{"formula": "bare Ir(100) following sulfur adsorption, 10.2 × 10¹⁴ cm⁻² S added", "case": "reaction H2S(g) → S(surface) + H2(g), 1.18 nm² cell", "xc": "rev-vdW-DF2//r²SCAN+rVV10", "remark": "r2SCAN+rVV10 missed its lab check", "avg. reaction energy, zero to current coverage [eV]": -1.67}
{"formula": "4H-SiC(000-1), with one H on each top C atom, after replacing 9.2 H per nm² by Br", "case": "reaction H(surface) + HBr(g) → Br(surface) + H2(g), 0.98 nm² cell", "xc": "HSE06//r²SCAN+rVV10", "remark": "r2SCAN+rVV10 missed its lab check on metals; a rebuilt layer, which a real surface needn't reach; on the hexagonally stacked one of this polytype's two terraces", "avg. reaction energy, zero to current coverage [eV]": 1.61, "mean energy of reaction for raising the coverage from 6.1 per nm² to this value [eV]": 2.59}
{"formula": "initially bare Ag(100), after adsorbing 24.1 O per nm²", "case": "reaction 1/2 O2(g) → O(surface), 1.33 nm² cell", "xc": "rev-vdW-DF2//r²SCAN+rVV10", "remark": "r2SCAN+rVV10 missed its lab check; a rebuilt layer, which a real surface needn't reach; the slab may be too thin", "avg. reaction energy, zero to current coverage [eV]": -0.39, "mean energy of reaction for raising the coverage from 18.1 per nm² to this value [eV]": -0.28}
{"formula": "HBr-covered rutile SnO2(110) (0.8 HBr/nm², initially bare)", "case": "reaction HBr(g) → HBr(surface, split or whole), 1.29 nm² cell", "xc": "r²SCAN+rVV10", "remark": "not checked against measurements; sensitive to the slab's thickness", "avg. reaction energy, zero to current coverage [eV]": -2.61}
{"formula": "surface obtained from clean α-Al2O3(1-102) by exchanging 0.8 O/nm² for 2 Cl apiece", "case": "reaction O(surface) + 2 HCl(g) → 2 Cl(surface) + H2O(g), 1.22 nm² cell", "xc": "RPBE//r²SCAN+rVV10", "remark": "not checked against measurements", "avg. reaction energy, zero to current coverage [eV]": -0.74}
{"formula": "initially bare Si0.5Ge0.5(100), with buckled dimers (p(2×2)), after adsorbing 8.2 H per nm²", "case": "reaction H(g) → H(surface), 1.23 nm² cell", "xc": "HSE06//r²SCAN+rVV10", "remark": "r2SCAN+rVV10 missed its lab check on metals; a rebuilt layer, which a real surface needn't reach; one random arrangement of the alloy", "avg. reaction energy, zero to current coverage [eV]": -2.95}
{"formula": "bare Pd(111) following oxygen adsorption, 11.4 × 10¹⁴ cm⁻² O added", "case": "reaction O(g) → O(surface), 0.79 nm² cell", "xc": "RPBE//r²SCAN+rVV10", "remark": "r2SCAN+rVV10 missed its lab check; a rebuilt layer, which a real surface needn't reach; its electronic state is in doubt; r2SCAN+rVV10's magnetism here may be an artefact", "avg. reaction energy, zero to current coverage [eV]": -3.26}
{"formula": "Si–Co–Si-terminated CoSi2(111) dosed from the pristine state to 0.9 adsorbed O per nm²", "case": "reaction H2O(g) → O(surface) + H2(g), 1.10 nm² cell", "xc": "r²SCAN+rVV10", "remark": "not checked against measurements", "avg. reaction energy, zero to current coverage [eV]": -0.23}
{"formula": "originally adsorbate-free Si(100) with buckled dimer rows in p(2×2) order, with 8.5 I nm⁻² added by adsorption", "case": "reaction HI(g) → I(surface) + 1/2 H2(g), 1.18 nm² cell", "xc": "rev-vdW-DF2//r²SCAN+rVV10", "remark": "r2SCAN+rVV10 missed its lab check on metals; a rebuilt layer, which a real surface needn't reach", "avg. reaction energy, zero to current coverage [eV]": -1.32}
{"formula": "Ge(111):H (one H per top Ge atom) after 0.8 nm⁻² of the H is displaced by F", "case": "reaction H(surface) + 1/2 F2(g) → F(surface) + 1/2 H2(g), 1.25 nm² cell", "xc": "r²SCAN+rVV10", "remark": "this method missed its lab check on metals", "avg. reaction energy, zero to current coverage [eV]": -3.23}